Computed values

Crystal & Symmetry & System & Functional & Remark & Result \\
\hline
CdHgZn2S4 & I-42m & -2% uniaxial strain along [001] & hybrid DFT (HSE06) & - & computed direct band gap 2.078 eV; strain energy 1.311 meV atom⁻¹; uniaxial stress (+ tensile, − compressive) -0.818 GPa \\
SrGa2 & P6/mmm & +4.5% uniaxial strain along [1-100] & MACE-MPA-0 (machine-learned potential) & without LO-TO splitting & top zone-centre optical mode 177 cm-1 \\
InBiS$_{2}$ & R$\bar{3}$m, rhombohedral & - & DFT (r2SCAN) & - & a 3.753 angstrom; c lattice constant 25.35 angstrom; theoretical density 6.251 g/cm3; mean nearest-neighbor separation 2.650 angstrom; minimum first-shell distance around Bi 2.770 angstrom; longest Bi–X distance (X = first-shell neighbor) 2.770 angstrom \\
Ag$_{2}$MgGeS$_{2}$Se$_{2}$ & Fmm2, orthorhombic & - & DFT (PBEsol) & - & frequency of the lowest Γ-point optical mode (negative values denote imaginary frequencies) 37.32 cm-1 \\